Formula	Space group	Theory	Remark	Mean electronic dielectric constant ε_∞	n_avg (long-wavelength limit, mean over directions)
BiTaO4 (bismuth tantalate)	C2/c	DFT (r2SCAN)	-	5.732	2.394
Ca2AlGa3Te8	Pm	DFT (r2SCAN)	doubtful	8.189	2.862